optB88-vdW predicts that orthorhombic PbZn3Se2Te2 in Pmm2 has an electron effective mass of 0.26 m_0.